the vanadium dioxide(010) surface (space group P-1) (10.0 Å film) was studied in PBEsol, where its surface energy γ equals 0.52 J m⁻².
Within HSE06, the (10-10) facet of magnesium zirconium selenide MgZrSe2 (space group P63/mmc) (9.6 Å film) (remark: doubtful: it includes the strain energy of another functional's geometry) is found to have a surface energy γ of 1.08 J m⁻².
Within HSE06, the (110) facet of Hf3ZrRh2 intermetallic (space group P4/mmm) (9.2 Å film) (remark: doubtful: it includes the strain energy of another functional's geometry) is found to have a surface energy γ of 1.63 J m⁻².
The (11-20) facet of BaMgCu2 intermetallic (space group R-3m) (9.0 Å film) was studied in HSE06 (remark: doubtful: it includes the strain energy of another functional's geometry), where its surface energy γ equals 0.65 J m⁻².
The (100) surface of LiAgMoO4 (space group I-4) (7.6 Å film) was studied in HSE06, where its surface energy γ equals 0.24 J m⁻².
The (100) surface of W3Al8 (space group C2/m) (4.5 Å film) was studied in LDA, where its surface energy γ equals 2.28 J m⁻².
The (001) surface of ZrWSi (space group Pnma) (8.2 Å film) was studied in PET-MAD-S 1.6 (machine-learned potential), where its surface energy γ equals 2.74 J m⁻².
Within HSE06, the (010) surface of MgGa2GeO6 (space group C2/c) (10.4 Å film) is found to have a surface energy γ of 1.18 J m⁻².
Within HISS, the (010) facet of PtSn2 intermetallic (space group P21/c) (9.9 Å film) (remark: doubtful: it includes the strain energy of another functional's geometry) is found to have a surface energy γ of 0.90 J m⁻².
The (101) facet of WIr5Al4 intermetallic (space group P4/mmm) (11.4 Å film) was studied in HSE06 (remark: doubtful: it includes the strain energy of another functional's geometry), where its surface energy γ equals 3.03 J m⁻².
Within r2SCAN, the (100) surface of MnCo3 (space group I4/mmm) (8.6 Å film) (remark: doubtful: it includes the strain energy of another functional's geometry) is found to have a surface energy γ of 1.92 J m⁻².
Within rev-vdW-DF2, the (100) facet of rubidium gold sulfide RbAuS2 (space group P4/mbm) (15.3 Å film) (remark: doubtful: it includes the strain energy of another functional's geometry) is found to have a surface energy γ of 0.31 J m⁻².
Within LDA, the (001) surface of BaAg2GeS4 (space group I222) (11.9 Å film) (remark: doubtful: it includes the strain energy of another functional's geometry) is found to have a surface energy γ of 0.44 J m⁻².
Within r2SCAN+rVV10, the KAg2PSe4(100) surface (space group I-42m) (13.7 Å film) is found to have a surface energy γ of 0.30 J m⁻².
The (110) surface of Al2AsBi (space group I-42d) (8.5 Å film) was studied in r2SCAN, where its surface energy γ equals 0.61 J m⁻².
Within MACE-MPA-0 (machine-learned potential), the (100) facet of YPt2Cu intermetallic (space group I4/mmm) (8.2 Å film) is found to have a surface energy γ of 1.32 J m⁻².
The (10-10) facet of scandium iridium arsenide Sc6IrAs2 (space group P-62m) (12.6 Å film) was studied in PBEsol, where its surface energy γ equals 1.07 J m⁻².
The (100) facet of palladium titanium germanide PdTi2Ge2 (space group P4/mbm) (12.8 Å film) was studied in PET-OMAD-S (machine-learned potential), where its surface energy γ equals 1.80 J m⁻².
The (100) surface of Ba2MgB2S6 (space group C2/m) (14.9 Å film) was studied in PBEsol, where its surface energy γ equals 0.47 J m⁻².
The (100) facet of scandium aluminum tantalum oxide ScAlTa2O8 (space group Cmmm) (9.7 Å film) was studied in HSE06, where its surface energy γ equals 2.42 J m⁻².
The (100) surface of In5As2Sb3 (space group C2/m) (11.9 Å film) was studied in HSE06 (remark: doubtful: it includes the strain energy of another functional's geometry), where its surface energy γ equals 0.40 J m⁻².
Within optPBE-vdW, the BaSrZn2SiSn(11-20) surface (space group P3m1) (8.9 Å film) (remark: doubtful: it includes the strain energy of another functional's geometry) is found to have a surface energy γ of 0.77 J m⁻².
Within r2SCAN, the (10-10) facet of LaPdGa intermetallic (space group P-62m) (18.6 Å film) is found to have a surface energy γ of 1.11 J m⁻².
Within r2SCAN, the (100) facet of magnesium manganese oxide Mg3MnO4 (space group I4/mmm) (6.4 Å film) (remark: not the ground state) is found to have a surface energy γ of 0.95 J m⁻².